Calculated properties

crystal & symmetry & system & method & remark & result & experimental value \\
\hline
HfZr$_{3}$TiO$_{10}$ & R3m, rhombohedral & - & GGA-PBEsol & - & conduction-band effective mass 2.79 m0 & - \\
FeGaO4 & I41md & - & r²SCAN & - & highest spin moment of any atom 2.294 Bohr magnetons & - \\
C22H12N2O2S & P-1 & - & HSE06+D3(BJ) & - & computed smallest valence-to-conduction band gap at the same k-point 1.570 eV & - \\
Y$_{4}$Ir$_{7}$Pb$_{6}$ & Im$\bar{3}$m, cubic & - & r²SCAN & - & ΔH$_{f}$ -0.4 eV atom⁻¹ & - \\
AlB2-type CrB2 & P6/mmm & - & WC & - & total magnetic moment per atom 0.3 μ_B/atom & - \\
Cd$_{3}$MnS$_{3}$Se & P4/mmm, tetragonal & - & r²SCAN & not the ground state; doubtful & extinction coefficient k at 589 nm 0.075 & - \\
SrAu$_{2}$O$_{2}$ & I4$_{1}$/amd, tetragonal & - & GW (G0W0@PBEsol) & - & computed E$_{g}$ 2.1 eV & - \\
YAgAl & P$\bar{6}$m2, hexagonal & - & PET-OMat-S (machine-learned potential) & - & compression modulus 70 GPa & - \\
InTlF$_{6}$ & P$\bar{3}$, trigonal & - & r²SCAN & doubtful: it relaxed to a cell whose proportions differ from the given one's by over 8% & cell volume per atom 15 Å3/atom & - \\
wurtz-stannite copper zinc silicon sulfide & - & +1.5% uniaxial deformation along [001] & HSE & - & computed smallest valence-to-conduction band gap at the same k-point 2.674 eV; optical transition energy (median) 7.364 eV & unstrained Cu2ZnSiS4 (wurtz-stannite, Pmn21): smallest direct gap 3.32 eV (300 K) \\
hafnium germanate & Pc, monoclinic & - & GGA-PBEsol & - & calculated density 8.426 g/cm3; nearest-neighbor distance averaged over all atoms 1.868 angstrom; a-axis lattice constant 4.835 angstrom; unit-cell parameter b 4.899 angstrom; c-axis lattice parameter 5.277 angstrom; angle β between the conventional lattice vectors a and c 96.33 deg & - \\
As5P & - & sheet, +1.5% biaxial strain in its plane & MACE-MPA-0 (machine-learned potential) & - & E$_{strain}$ 3.839 meV atom⁻¹; mean in-plane 2D stress (positive = tensile) 0.944 N/m & - \\
V$_{2}$PdAu & P4/mmm, tetragonal & - & PET-OMat-S (machine-learned potential) & - & ΔH$_{f}$ -0.1 eV atom⁻¹ & - \\
ZrNiGe & Pnma & -1% uniaxial strain along [010] & r²SCAN & - & maximum distance from Zr to its first-shell neighbors 3.516 angstrom; strain averaged over the two transverse directions 0.302 % & - \\
Ca$_{3}$ZrTi$_{2}$O$_{9}$ & P$\bar{3}$m1, trigonal & - & evGW0@r2SCAN & - & computed E$_{g}$ 4.5 eV & - \\
CdNi$_{2}$ & Pnma, orthorhombic & - & HSE & doubtful: the cell isn't fully relaxed & computed E$_{g}$ 0.0 eV & - \\
Zr$_{4}$Pd$_{4}$In$_{2}$BiSb & I$\bar{4}$, tetragonal & +1.5% (001) biaxial strain, out-of-plane dimension fixed & HSE & - & nearest-neighbor distance averaged over all atoms 2.759 angstrom; shortest Bi nearest-neighbour distance 2.807 angstrom; maximum distance from Bi to its first-shell neighbors 2.807 angstrom & - \\
C$_{2}$H$_{6}$Hg & P2$_{1}$/c, monoclinic & [001]–[010] shear strain: +2.25% & r2SCAN+D3(BJ) & - & E$_{strain}$ 0.104 meV atom⁻¹; τ$_{shear}$ 0.143 GPa & - \\
Li$_{2}$MgHgN$_{2}$ & R3m, rhombohedral & - & PET-OMat-S (machine-learned potential) & without LO-TO splitting & highest-frequency Γ mode without LO–TO splitting 518 1/cm & - \\
Ce2Pt4ZnSn3 & P-4m2 & -1.5% biaxial strain in the (110) plane & GGA-PBEsol & - & total magnetic moment per atom 0.2 μ_B/atom & - \\
C$_{6}$H$_{6}$BFO$_{2}$ & P2$_{1}$/c, monoclinic & - & r²SCAN & - & harmonic mean of the directional hole effective masses 3.806 m0 & - \\
ZrTaCoSi$_{2}$ & I$\bar{4}$m2, tetragonal & - & mBEEF & - & cell volume per atom 16 Å3/atom & - \\
Sn4GeSi3 & P3m1 & at 3 GPa & WC & - & density of electronic states g(E) within roughly 0.2 eV on either side of the Fermi level 0.260 states/eV per atom & - \\
Ru5Pt4Mn & P4/mmm & - & MACE-MPA-0 (machine-learned potential) & not the ground state & compression modulus 277 GPa & - \\
AgCu & R-3m & -1.5% uniaxial strain along [0001] & LDA & - & density of electronic states g(E) within roughly 0.2 eV on either side of the Fermi level 0.291 states/eV per atom; ⟨v$_{F}$⟩ 12.04 10⁵ m/s & - \\
TiMoTaSe6 & P3m1 & - & PET-OMat-S (machine-learned potential) & doubtful: it includes the strain energy of another functional's geometry & ΔH$_{f}$ -0.8 eV atom⁻¹ & - \\
Pb$_{5}$S$_{2}$SeTe$_{2}$ & I4mm, tetragonal & (110) biaxial strain, ε = +0.8% & GGA-PBEsol & doubtful & harmonic mean of the directional hole effective masses 0.306 m0 & - \\
KHgBr$_{3}$ & Pm$\bar{3}$m, cubic & - & PET-MAD-S 1.6 (machine-learned potential) & - & ΔH$_{f}$ -1.2 eV atom⁻¹ & KHgBr3 (phase not stated): formation enthalpy -550.2 kJ/mol \\
CdZnGeSe4 & I-4 & -1.5% biaxial strain in the (001) plane & r²SCAN & - & conduction-band effective mass 0.16 m0 & - \\
PtNi & Pmmn, orthorhombic & +1% uniaxial deformation along [001] & CHGNet 0.3.0 (machine-learned potential) & - & E$_{strain}$ 0.326 meV atom⁻¹; uniaxial normal stress (compression negative) 0.718 GPa & - \\
chromium(II) diphosphate & C2/m, monoclinic & - & r²SCAN & - & average distance from the Cr site to its 6 nearest neighbors 2.239 angstrom & - \\
Cd$_{3}$S$_{2}$Se & P$\bar{4}$m2, tetragonal & - & HSE & - & computed E$_{g}$ 1.8 eV & - \\